Computed values

[DFT (r2SCAN)] a Ga vacancy near the interface of Al2SiO5 on GaN(0001), 6.1 Å into the GaN from interface 1, the Ga face, (0001), of GaN against Al2SiO5, at a site bonded to 4 N (remark: one site in one model; the defect moves or rebonds away from this site; a broken-symmetry spin state; the same calculation in HSE06 missed its lab check): effective U for charge state +1 = -0.51 eV
[harmonic transition-state theory on optB88-vdW//rev-vdW-DF2] reaction IrCp(CO)2* → Ir(cyclo[CCHCHCHCH])(CO)2* + H* on Ir(111) (remark: the same calculation in rev-vdW-DF2 missed its lab check on barriers; an adsorbate's ring lies on the surface, and has nearly left its metal): lg(k_fwd/s⁻¹) at 200 °C = 5.9, lg(k_fwd/s⁻¹) at 300 °C = 7.2, lg(k_fwd/s⁻¹) at 400 °C = 8.2, log10 kb (s⁻¹ per site, unit coverages) at 300 °C = 3.3
[DFT (r2SCAN)] P substituting for Si at the coincidence interface of Si-terminated NiSi2(111) with O-terminated α-quartz SiO2(0001), substituting on the most open Si site, one solute atom per 0.88 nm², matched at 7:4 surface cells, rotated by 19.1°, SiO2 strained by 2.4% and 2.4% (remark: not checked against measurements; an idealized interface, with no sites tried inside the SiO2; the partner has distorted): energy change on moving the solute from a substitutional site in bulk NiSi2 to the segregation site = -0.85 eV
[DD-RSH-CAM] zinc-blende GaP, B_i (remark: a lower state may be missing; a further charge may be stable; this method missed its lab check): lowest value of q among the stable charge states = -1 e
[LAK on r2SCAN+rVV10 geometries] S-site-doped 2H-MoS2 (P63/mmc) with an atomic ratio Br/(S + Br) of 2.08% (7.7×10²⁰ cm⁻³), bulk layered crystal, periodic array of neutral dopants, at the undoped r2SCAN+rVV10 lattice, site symmetry 3m, no spin-orbit coupling (remark: not checked against measurements; another form is close in energy, and other methods may prefer it): dopant-induced energy shift of the lowest level arising from conduction-band-edge splitting in the majority-spin channel = -0.328 eV, spectral weight of the lowest sublevel of the split conduction band edge (majority spin) = 18 %, ΔE on doping (2nd-lowest sublevel of the split CB edge, majority spin) = -0.060 eV, spectral weight of the second-lowest CBM-derived level (majority spin) = 45 %, majority-spin doping-induced shift of the third-lowest split conduction band edge level = 0.024 eV, spectral weight of level 3 (third-lowest in energy) of the split conduction band edge, majority spin = 31 %
[G0W0@ωB97X-D3(BJ)//ωB97X-D3(BJ)] gaseous SeCl(SH), name: chloro(sulfanyl)selenium: EB of occupied level 1 (numbered from the HOMO, degenerate levels grouped) = 9.4 eV, EB of occupied level 2 (numbered from the HOMO, degenerate levels grouped) = 10.5 eV, EB of occupied level 3 (numbered from the HOMO, degenerate levels grouped) = 11.4 eV, EB of occupied level 4 (numbered from the HOMO, degenerate levels grouped) = 12.5 eV, EB of occupied level 5 (numbered from the HOMO, degenerate levels grouped) = 13.3 eV, EB of occupied level 6 (numbered from the HOMO, degenerate levels grouped) = 13.9 eV
[rev-vdW-DF2//r2SCAN+rVV10] hexagonal wurtzite ZnO(0001) hydroxylated to 5.6 bridging OH per nm², etch step *Zn + *OH + HF(g) + NH3(g) → *Zn-F + H2O(g) + NH3(g) (HF turning OH into H2O, with NH3 as the proton's relay), 1.08 nm² cell (remark: not checked against measurements; a higher saddle may lie on the way; a lower path may exist; the polar slab has an unscreened field; the saddle covers only a later part of the step; the saddle covers only part of the step): reverse barrier height measured from the adsorbed product state = 0.25 eV
[ωB97M-V/SMD//B3LYP-D4 with 12 explicit outer waters] acid dissociation [B(H2PO4)(OH)2(H2O)] ⇌ [B(HPO4)(OH)2]⁻ + H2O + H⁺ in aqueous solution, ligand, in any protonation state: phosphate (remark: this method missed its lab check; the method's mean absolute error on like measurements is 1.6 log units): ionisation constant pKa at 25 °C = 0.8, standard Gibbs free energy change for the reaction at 25 °C = 4.4 kJ/mol
[ωB97M-V/SMD//B3LYP-D4] fifth transition state in the aqueous cleavage of the Si-O bond of SiF3-OAl(OH)2(H2O) (a cluster model of a silicate of Al) by HF, 3 further explicit waters, etchant at 1 mol/L, associative path; at this point: Si-O breaks: Si-O WBO (bond to leaving group) = 0.07, IAO-derived charge of the silicon center = 2.03 e, leaving-oxygen IAO charge = -0.98 e
[RPBE//r2SCAN+rVV10] adsorbate-free Ta(110), reaction Me* + H* → CH4 (ligand's removal by adsorbed hydrogen; following CH4 → Me* + H*), 1.23 nm² cell (remark: not checked against measurements): reaction energy with products at infinite separation = 0.73 eV, reaction energy to the adsorbed products, before desorption = 0.81 eV, product desorption energy = -0.08 eV
[r2SCAN with semicore states] amorphous Ga-Zn oxide (Ga:Zn = 1:1), Ga atom (bonded to 5 O at 1.85 to 2.02 Å), defect-free, quenched sample 6 (remark: such values missed their lab check; a learned potential made the glass): nuclear quadrupole coupling constant C_Q of ⁷¹Ga = -2.6 MHz
[B3LYP-D4/C-PCM] first saddle point for Ti-N bond cleavage in TiF3-NHTi(OH)3, a cluster model of an oxidised titanium nitride surface, by H3PO4 in water, 3 further explicit waters, etchant at 1 mol/L, a path on which the metal first binds the new group; at this point: Ti-O forms: distance between the central Ti and the leaving N = 2.113 Å, imaginary frequency magnitude = 92 cm⁻¹, Ti···O distance for the bond being formed = 2.819 Å, angle of the bond being formed to the leaving-group bond = 78 deg
[rev-vdW-DF2//r2SCAN+rVV10] clean AlAs (110) facet, neutral Si atom on As's site, 1.36 nm² cell (remark: r2SCAN+rVV10 missed its lab check): surface segregation energy referenced to layer 6, negative if favored = -0.22 eV, E_seg (layer 6 → layer 3), negative if favorable = 0.02 eV, energy of the atom in the fourth layer relative to the sixth layer = -0.03 eV
[r2SCAN+rVV10] α-cristobalite SiO2(101) with a single-silanol density of 4.9 nm⁻², reaction La-O-H* + GaMe3 → La-O-GaMe2* + CH4 (next cycle's ligand exchange; following O-H* + LaCp3 → O-La(C5H5)2* + CpH and then O-La(C5H5)2* + H2O → O-La(C5H5)(OH)* + CpH and then O-La(C5H5)(OH)* + H2O → O-La(OH)2* + CpH; the grafted La is bonded to two O and two OH of the surface), 1.63 nm² cell (remark: the starting surface has a lower form): vacuum-referenced highest occupied level of the unreacted slab = -7.07 eV, lowest unoccupied orbital energy of the unreacted slab on the vacuum scale = -1.37 eV, change in the supercell dipole moment along the outward surface normal from the pre-reaction surface to the TS = 0.06 e Å
[PBEsol with a finer k-mesh on r2SCAN+rVV10 geometries] polar Pca2_1 Hf0.5Zr0.5O2(001) slab between the (110) faces of two tungsten electrodes shorted together, 8 cation planes thick, ordered alloy, bcc W strained to fit the film, single domain, polarization counted from cubic fluorite, with Si in place of all the outermost cations at its top interface, at the top electrode (remark: the same calculation in r2SCAN+rVV10 missed its lab check; an interface reacted; includes any change in the interface's bonding): change in electron Schottky barrier height on polarization reversal (P away from minus toward the electrode) = 0.48 eV
[hybrid DFT (HSE06)] near-interface V_Si at Al2O3/4H-SiC(0001), 0.8 Å into the 4H-SiC from interface 1, the Si face, (0001), of 4H-SiC against Al2O3, at a site bonded to 3 C + 1 O (remark: one site in one model; a metastable level; the defect moves or rebonds away from this site; includes a wider rearrangement of the stack; a broken-symmetry spin state; this method missed its lab check; includes rebonding): vertical transition level for charge 0 to -1 above the VBM of 4H-SiC = 3.45 eV, E_rel (q: 0 → -1, after the vertical transition) = 1.87 eV, vertical transition level for charge -1 to 0 above the VBM of 4H-SiC = -0.04 eV, E_rel (q: -1 → 0, after the vertical transition) = 1.62 eV, ΔQ (0/-1) = 15.9 amu^½ Å
[HSE06 at r2SCAN's lattice] A-type La2O3, O_i-H_i complex, charge -1, at a 6-fold site of O, C2h symmetry, local vibrational mode: the 3rd highest of 5 (remark: the structure may be metastable in r2SCAN): harmonic vibrational frequency (70-site supercell, single k-point) = 1058 cm⁻¹
[PW6B95-D3(BJ)//ωB97X-D3(BJ)] gas-phase oxidative addition of SiHCl3 to Rh(CH2CHCH2)(CO) to form RhH(CH2CHCH2)(SiCl3)(CO) (remark: the same calculation in ωB97M-V missed its lab check on transition metals' reaction enthalpies; the bond is only partly broken in the product): enthalpy of reaction at 298 K = -147.5 kJ/mol
[DFT (r2SCAN)] monoclinic ZrO2 (P21/c, #14), O_i, net spin 0 μB at charge 0 and 1 μB at charge -1 (remark: one charge is never the lowest (negative U); this method missed its lab check): (0/-1) CTL above the VBM = 1.99 eV, (0/-1) CTL below the CBM = 2.16 eV
[r2SCAN ΔSCF on r2SCAN+rVV10 geometries] zinc-blende ZnS(110), with one H2S for each top Zn, a third of them split into SH and H, surface S atom (bonded to H and Zn, and to O of the adsorbate; donating an H bond to S; 0.2 Å below the adsorbate-free surface's top heavy atom) beside reacted atomic O (turned into OH (with H from the slab, on S)), coverage 0.82 per nm² (remark: its lab check passed, but had no case like this; the surface is metastable, as it has a lower form; other products may be lower; less sure, as electrons probably drifted into a level that the hole pulls down): S 2p3/2 binding energy (referenced to the vacuum level of the adsorbate-free surface, calibrated to one measured line) = 169.47 eV, binding energy offset of the sulfur 2p3/2 photoemission peak from the substrate's own peak = 3.10 eV, core-hole screening contribution to the S 2p3/2 BE shift relative to the substrate signal = 0.67 eV
[HISS] monoclinic HfO2 (P21/c, #14), La_Hf-C_O complex, on the O site with 3 Hf neighbours at a mean 2.08 Å, net spin 0 μB at charge +3 and 1 μB at charge +2 (remark: it has rearranged away from the named sites; the host also self-traps holes; such values missed their lab check): vertical luminescence energy for valence-band hole capture, initial defect charge +2 = 1.93 eV, E_abs for hole photoemission to the valence band from q = +3 (vertical) = 5.01 eV
[DFT (r2SCAN)] θ-Al2O3 (C2/m, #12), N_O-Hf_Al complex, in its lowest form at each charge (remark: not checked against measurements): lowest eigenvalue of the elastic dipole tensor in charge state 0 (positive for lattice expansion) = 13.9 eV, second-largest principal component of the elastic dipole tensor for charge state 0 (positive if the defect expands the lattice) = 16.8 eV, largest principal value of the elastic dipole tensor in charge state 0 (positive for lattice expansion) = 17.9 eV
[RPBE on rescaled rev-vdW-DF2 geometries] H migration toward the interior of molybdenum at its stepped (321) surface, the most weakly bound atom of an adsorbed layer of 10.8 H atoms/nm² (6 per cell), with the others left on the surface, from its most stable site up to 2.15 Å deep to that 2.15 to 4.3 Å deep (remark: not checked against measurements; not the effective barrier, as the route passes a lower minimum that would trap the atom): energy of the saddle point relative to the starting site, without zero-point energy = 0.47 eV
[LAK on r2SCAN geometries] amorphous ternary oxide containing indium and zinc in a mole ratio of 1 to 3, O atom (bonded to 2 In and 2 Zn; 1.93 Å from the defect) at interstitial H (charge -1; as a hydroxyl; nearest metals Zn at 2.5 Å, Zn at 2.6 Å, Zn at 2.7 Å, Zn at 2.7 Å and Zn at 2.8 Å) (remark: such values missed their lab check; a learned potential made the glass; it may ionize in a larger cell; metals trap two of the electrons, and in HSE06 such forms are almost never as stable as charge +1; includes a lasting rearrangement of the glass): ¹⁷O QCC (C_Q) = 2.92 MHz